SnGeS4, sheet, +2% uniaxial strain in its plane, at right angles to a shortest lattice vector / LDA / computed minimum vertical band gap 1.071 eV
BaF$_{6}$Si [P2/m], same cell size and shape as BaTiF$_{6}$ / r2SCAN (remark: doubtful) / computed minimum vertical band gap 2.792 eV
BGaN$_{2}$ [P3m1], +1.6% (0001) biaxial strain / r2SCAN / computed minimum vertical band gap 3.523 eV
cubic double perovskite Ba$_{2}$O$_{6}$WZn, [110] axis strained uniaxially by +2.4% / GW (G0W0@PBE) / computed minimum vertical band gap 4.431 eV
lisitsynite (BKO$_{6}$Si$_{2}$), external pressure of 3 GPa / PBEsol / computed minimum vertical band gap 5.722 eV
Cs6OCl4 [R-3c], +2% uniaxial strain along [0001] / HSE06@PBE / computed minimum vertical band gap 3.714 eV
BiLiO$_{12}$V$_{4}$ [P$\bar{1}$], external pressure of 2.5 GPa / PBE0 / computed minimum vertical band gap 3.266 eV
SnSi4C5 [I-4m2], +1.5% biaxial strain in the (001) plane / PBE0 / computed minimum vertical band gap 2.794 eV
HfO$_{8}$TiZr$_{2}$ [P$\bar{4}$2m], external pressure of 10 GPa / r2SCAN / computed minimum vertical band gap 3.941 eV
Ni3Pb2S2 [R-3m], +3% biaxial strain in the (0001) plane, other dimensions held / PBE (remark: doubtful: the gap is so narrow that the bands may be crossed or inverted) / computed minimum vertical band gap 0.115 eV
Cd2SeTe [P3m1], +1.5% biaxial strain in the (0001) plane / PBE+D3 / computed minimum vertical band gap 0.255 eV
alpha-Sn2P2O7 [P21/c] / HSE06@PBE / computed minimum vertical band gap 4.340 eV